According to HSE, a titanium-for-aluminum substitution (Ti_Al) in ordered Ga0.125Al0.875N [#8] (ordered-alloy cell, site 4b, N coordination number 4, mean interatomic distance to these N atoms 1.89 Å) has a minimum Ti–N interatomic distance in charge state +1 of 1.90 Å, a distance of the Ti atom from the lattice site, charge +1 of 0.03 Å, a minimum Ti–N interatomic distance in charge state 0 of 1.95 Å, a distance of the Ti atom from the lattice site, charge 0 of 0.10 Å, a minimum Ti–N interatomic distance in charge state -1 of 2.05 Å and a distance of the Ti atom from the lattice site, charge -1 of 0.21 Å. According to LAK on r2SCAN geometries, an O atom (bonded to 1 In and 3 Zn at 1.94 to 2.18 Å) in amorphous InZnO_x (In/Zn = 1/3) (melt-quench model no. 1, without defects) (remark: such values missed their lab check; a learned potential made the glass) has a ¹⁷O QCC (C_Q) of 3.14 MHz. At the HSE06 on r2SCAN geometries level, an In atom (neighbours O at 2.06, 2.08, 2.17, 2.19 and 2.24 Å; nearest metal In at 3.09 Å; 2.48 Å from the defect) at interstitial H (charge 0; as H on metal; nearest metals In at 2.0 Å, In at 2.2 Å, Ga at 2.3 Å, In at 2.5 Å and In at 3.3 Å) in amorphous indium gallium zinc oxide with an atomic ratio of In:Ga:Zn = 4:2:3 (remark: a learned potential made the glass; this form is never the stable one in HSE06) shows a s-channel spin population in the atom's projector augmented-wave sphere of -0.002 electrons, a p component of the local spin magnetization in the PAW sphere of -0.003 electrons and a d-orbital spin population in the atom's PAW sphere of 0.000 electrons. At the HSE06 on r2SCAN geometries level, an O atom (bonded to 4 Zn; 3.55 Å from the defect) at an O vacancy holding two H (charge +2; as one H on metal and a hydroxyl; the missing O was bonded to 4 Zn; nearest metals Zn at 2.0 Å, Zn at 2.3 Å, Zn at 2.3 Å, Zn at 2.3 Å and Zn at 3.5 Å) in amorphous indium gallium zinc oxide with an atomic ratio of In:Ga:Zn = 1:1:4 (remark: such values missed their lab check; a learned potential made the glass) shows a ¹⁷O QCC (C_Q) of 0.78 MHz. According to r2SCAN-D4//ωB97X-D3(BJ), the gas-phase dissociative electron attachment e⁻ + Sn(tBu)(NMe2)3 → Sn(tBu)(NMe2)2⁻ + NMe2 (remark: not checked against measurements) has a 0 K thermochemical limit for the reaction of 0.14 eV. According to HSE, a zinc-for-arsenic substitution (Zn_As) in alpha-As2Te3 [#12] (Wyckoff letter i, multiplicity 4, bonded to 6 Te, mean bond length 2.88 Å) (remark: spin-orbit coupling matters here, and is left out; a charge may not be stable; this method missed its lab check) has a trap level Et − Ev (−1/+1) of 0.07 eV and a trap depth Ec − Et (−1/+1) of 0.69 eV. At the r²SCAN level, an O atom (bonded to 1 In, 2 Ga and 1 Zn; 2.85 Å from the defect) at interstitial H (charge -1; as a hydroxyl; nearest metals Ga at 2.5 Å, Zn at 2.6 Å, Ga at 2.6 Å, In at 2.8 Å and Ga at 3.0 Å) in a-InGaZnO4 obtained at a quenching rate of 270 K ps⁻¹ (remark: not checked against measurements; a learned potential made the glass; metals trap two of the electrons, and in HSE06 such forms are almost never as stable as charge +1; includes a lasting rearrangement of the glass; without the cell's charged background, about 0.2 eV higher per unit of positive charge; with the core hole its sign may differ) shows an initial-state O 1s binding energy relative to the average for oxygen in the defect-free film of 0.70 eV and an O 1s binding energy shift without final-state effects, relative to the same atom in the absence of the defect of 0.15 eV. According to r2SCAN on r2SCAN+rVV10 geometries, intact adsorbed NF3 on clean C54-TiSi2(001) (θ = 0.64 nm⁻²) (remark: the thin slab distorts; the surface is metastable, as it has a lower form; at best metastable, as a reacted form is lower) has a Φ_(surface+adsorbate) of 3.71 eV. At the HSE06-D3(BJ)//r2SCAN+rVV10 level, the reaction O-H* + Ru(EtCp)2 → O-Ru(EtCp)* + EtCpH (Ru(EtCp)2 = bis(ethylcyclopentadienyl)ruthenium) at a full inhibitor layer of butylphosphonic acid (bound by BuPO3H2 + OH* → PC4H10O3* + H2O; 1.4 per nm²), less one molecule per cell, on model native oxide of W: a-WO3, 4.1 OH nm⁻² (lateral cell area: 1.46 nm²) (remark: not checked against measurements; one patch of a glass that a learned potential made; the separated products may be too high) shows a ΔE_rxn (separated reactants → separated products) of 0.80 eV. At the r2SCAN+rVV10 level, tetragonal HfO2:Y,Nb (P42/nmc, 12.5% Y and 12.5% Nb relative to all cations) (zero pressure, one Hf24Y4Nb4O64 SQS) (remark: not checked against measurements; the tetragonal cell is distorted, and is tetragonal only on average) shows a mean electronic dielectric constant of 4.83. At the B2GP-PLYP-D3(BJ)//ωB97X-D3(BJ) level, the gas-phase dissociative ionization e⁻ + GeHMe3 → GeHMe2⁺ + CH3 + 2 e⁻ (remark: not checked against measurements) shows a 0 K thermochemical limit for the reaction of 10.06 eV. At the optB88-vdW//rev-vdW-DF2 level, the reaction Ta((CH3)3CNH)(NH)* + H* → Ta(NH)* + (CH3)3CNH2* on N-terminated ε-TaN(10-11) (remark: this method puts whole depositions too far uphill) shows a reaction energy with each species adsorbed separately of 1.10 eV. At the transition-state theory on optB88-vdW//r2SCAN+rVV10 level, WCl5 adsorbed on a full inhibitor layer of acetylacetone (enol) (bound by Hacac + NH2* → C5H7O2* + NH3; 3.4 per nm²), less one molecule per cell, on amorphous Si3N4, surface groups: 4.3 NH2/nm² + 4.3 NH/nm² (in-plane cell area 1.16 nm², pressure of the gas 10 Pa) (remark: not checked against measurements; one patch of a glass that a learned potential made; the slab has a lower form; with estimated vibrations) shows a common logarithm of the fraction of sites occupied by the intact molecule at equilibrium at 400 °C, disregarding reactions of -0.9. According to PBEsol on r2SCAN geometries, substitutional Au on the Ti site in amorphous Ti42C17N41 (averaged over the different sites) (remark: not checked against measurements; a learned potential made the glass; some hops differ from the host atom's; some hops don't start from their lowest state; sites were chosen for an easy hop of the host's atom) has a binding energy with an adjacent titanium vacancy, positive when binding is favorable of 0.39 eV. According to B2GP-PLYP-D3(BJ)//ωB97X-D3(BJ), the gas-phase ion-pair formation e⁻ + SiH3(SMe) → SiH3⁺ + SMe⁻ + e⁻ (remark: not checked against measurements) has a 0 K thermochemical limit for the reaction of 9.81 eV. At the HSE level, wurtzite GaN with Lu on 50% of the cation sites (stress-free, one quasi-random Ga24Lu24N48 cell, single domain) (remark: the same calculation in r2SCAN+rVV10 missed its lab check) shows a piezoelectric tensor component d33 of 32.1 pm/V, a piezoelectric tensor component d31 of -12.5 pm/V, a piezoelectric tensor component d15 of -2.3 pm/V and a clamped-film piezoelectric coefficient d33,f along c of 14.11 pm/V.